TcPd2PtO6 [Cmmm] / HSE06 / volume: 11 Å³/atom